Computed values

HSE06 gives the (11-20) surface of HgZnSeTe (P3m1) (4.3 Å film) a calculated energy band gap of 2.69 eV.
HSE06 gives a (100)-oriented surface of CeS2 (P4/nmm) (16.0-Å-thick slab) a calculated energy band gap of 0.75 eV.
HSE06 predicts that a (100)-oriented surface of Al2CuPtRu2 (Cmmm) (8.3-Å-thick slab) has a calculated energy band gap of 0.00 eV.
r2SCAN-L predicts that Cd2GaLiSe4 (I-42m) has a calculated energy band gap of 1.63 eV.
r2SCAN gives LiNbO3-type ZnSnO3 (R3c) a calculated energy band gap of 1.96 eV. In experiments on ZnSnO3 (R3c), the band gap is 3.4 eV.
LDA gives In4SSe3 (Pm) a calculated energy band gap of 0.31 eV.
sX-LDA predicts that As4CdGeSiZn (I-4) has a calculated energy band gap of 1.33 eV.
HSE06 predicts that a (010)-oriented surface of AuCoK2O4 (Amm2) (8.8-Å-thick slab) has a calculated energy band gap of 3.19 eV.
r2SCAN predicts that a (101)-oriented surface of Au4Sc5Zr (P4/mmm) (9.8-Å-thick slab) has a calculated energy band gap of 0.00 eV.
HSE06 gives the (100) surface of LaRhPdP2 (P4/nmm) (6.3 Å film) a calculated energy band gap of 0.00 eV.
PBEsol+DMFT gives a (001)-oriented surface of O4RuY (P21/c) (7.2-Å-thick slab) a calculated energy band gap of 0.00 eV.
HSE06 predicts that a (10-10)-oriented surface of CrIr5 (P-62m) (12.2-Å-thick slab) has a calculated energy band gap of 0.00 eV.
GW (G0W0@r2SCAN) predicts that a (010)-oriented slab of Cl3Li2Tl (approximately 8 Å thick, indexed in the ordered unit cell, with Cs on the outermost Tl sites) (remark: doubtful) has a calculated energy band gap of 7.16 eV.
HISS predicts that the (101) surface of Ag3Cu2 (P4/mmm) (11.1 Å film) has a calculated energy band gap of 0.00 eV.
HSE06@PBE gives CaO2Zn (Pmmn) a calculated energy band gap of 4.25 eV.
r2SCAN gives a (100)-oriented surface of CdTe3Zn2 (Cmc21) (19.7-Å-thick slab) a calculated energy band gap of 1.94 eV.